DFT results

r2SCAN+D3(BJ) gives a freestanding sheet of rhombohedral LuOBr [R-3m, rhombohedral] (2 layers thick) a harmonic average of the effective mass of holes over crystal directions of 1.296 m_e. SG4 predicts that orthorhombic Hf2AgLiSc2Se8 [Imm2, orthorhombic] has a harmonic average of the effective mass of holes over crystal directions of 0.306 m_e and an E_mix (ref. ScLiHfSe4 and ScAgHfSe4, both Imma) of 0.587 meV atom⁻¹. LDA+U predicts that CuIrS2 [P21/m] (remark: doubtful) has a harmonic average of the effective mass of holes over crystal directions of 0.716 m_e. HSE06 hybrid DFT gives LaBiPbSnO6 [R3] a harmonic average of the effective mass of holes over crystal directions of 2.982 m_e. mBJ predicts that calcite-type InBO3 has a harmonic average of the effective mass of holes over crystal directions of 1.849 m_e. HSE06 hybrid DFT gives Ga2SeSTe [Cc] (remark: doubtful) a harmonic average of the effective mass of holes over crystal directions of 0.552 m_e. TM gives Rb2AgCoCl6 [P-3m1] (remark: doubtful) a harmonic average of the effective mass of holes over crystal directions of 3.236 m_e. TM gives orthorhombic BeCsBr3 [Cmc21, orthorhombic] a harmonic average of the effective mass of holes over crystal directions of 1.738 m_e. r2SCAN meta-GGA predicts that orthorhombic Ga2BN2As [Imm2, orthorhombic] (remark: doubtful) has a harmonic average of the effective mass of holes over crystal directions of 0.266 m_e. DFT-LDA gives In2Ga3P4As [Cm] a harmonic average of the effective mass of holes over crystal directions of 0.121 m_e. vdW-DF2 predicts that orthorhombic SnAu2SrS4 [I222, orthorhombic] has a harmonic average of the effective mass of holes over crystal directions of 0.714 m_e. rev-vdW-DF2 predicts that Ge4Bi2TaNbO12 [P1] has a harmonic average of the effective mass of holes over crystal directions of 0.788 m_e. r2SCAN meta-GGA predicts that CsAu2P [Cmcm] has a harmonic average of the effective mass of holes over crystal directions of 0.587 m_e. DFT (PBEsol) gives tetragonal BaSe2S [P-421m, tetragonal] (remark: doubtful: two programs disagree under PBEsol) a harmonic average of the effective mass of holes over crystal directions of 0.745 m_e. r2SCAN meta-GGA gives Cd2V2O7 [C2/m] a harmonic average of the effective mass of holes over crystal directions of 2.072 m_e, a shear modulus (VRH average) of 30.04 GPa, a Young's modulus (Voigt–Reuss–Hill average) of 81.57 GPa, a Poisson's ratio (Voigt–Reuss–Hill average) of 0.358, a longitudinal wave speed c_L in a polycrystal of 5.365 km/s and a S-wave velocity of the polycrystalline material of 2.525 km/s. DFT (PBEsol) gives triclinic HgZn3BeTe5 [P1, triclinic] a harmonic average of the effective mass of holes over crystal directions of 0.191 m_e and an E_mix (ref. BeZn4Te5 and BeHg4Te5, both I-4) of 2.998 meV atom⁻¹. rVV10 predicts that a freestanding sheet of monoclinic PtSn4S3Se7 [Cm, monoclinic] (2 layers thick) has a harmonic average of the effective mass of holes over crystal directions of 0.541 m_e. DFT-LDA predicts that orthorhombic ordered Hg0.5Zn0.5S [Pmn21, orthorhombic] has a harmonic average of the effective mass of holes over crystal directions of 0.138 m_e. r2SCAN meta-GGA predicts that rhombohedral CsIBr2 [R-3m, rhombohedral] has a harmonic average of the effective mass of holes over crystal directions of 1.455 m_e. OFR2 predicts that orthorhombic MgCaSrP2 [Cmc21, orthorhombic] has a harmonic average of the effective mass of holes over crystal directions of 0.482 m_e. BLYP gives rhombohedral BiKSe2 [R3m, rhombohedral] a harmonic average of the effective mass of holes over crystal directions of 1.354 m_e. AM05 predicts that monoclinic GaIn2AlTeSeS2 [Pm, monoclinic] has a harmonic average of the effective mass of holes over crystal directions of 0.585 m_e. r2SCAN+rVV10 gives a freestanding sheet of orthorhombic InScTe3 [Cmc21, orthorhombic] (1 layer thick) a harmonic average of the effective mass of holes over crystal directions of 0.240 m_e. AM05 predicts that triclinic Ir4P5N3 [P1, triclinic] (remark: doubtful: the gap is so narrow that the bands may be inverted) has a harmonic average of the effective mass of holes over crystal directions of 0.274 m_e. DFT (PBEsol) gives monoclinic Au2RbK5Br4 [C2, monoclinic] (remark: doubtful) a harmonic average of the effective mass of holes over crystal directions of 2.632 m_e. MGGAC gives tetragonal NaRbSe [P4/nmm, tetragonal] (remark: doubtful) a harmonic average of the effective mass of holes over crystal directions of 1.414 m_e. r2SCAN meta-GGA predicts that Ta2VO6 [C2/m] (remark: doubtful) has a harmonic average of the effective mass of holes over crystal directions of 6.351 m_e. r2SCAN+D3(BJ) predicts that trigonal Nb3TeCl7 [P-3m1, trigonal] has a harmonic average of the effective mass of holes over crystal directions of 2.348 m_e. DFT (PBEsol) predicts that MgZn2Cd2HgTe6 [Cm] has a harmonic average of the effective mass of holes over crystal directions of 0.193 m_e and an E_mix (ref. Mg3Cd2HgTe6 and Zn3Cd2HgTe6, both Cm) of 4.438 meV atom⁻¹. BEEF-vdW predicts that PbO [Pnma] has a harmonic average of the effective mass of holes over crystal directions of 2.052 m_e. r2SCAN meta-GGA gives trigonal TiLiNaF6 [P312, trigonal] (remark: doubtful) a harmonic average of the effective mass of holes over crystal directions of 3.401 m_e. DFT (PBEsol) gives tetragonal Na2FrSbS4 [I-42m, tetragonal] a harmonic average of the effective mass of holes over crystal directions of 1.321 m_e, a shear modulus (VRH average) of 8.74 GPa, a Young's modulus (Voigt–Reuss–Hill average) of 23.08 GPa, a c11 of 42.74 GPa and a c12 of 20.50 GPa.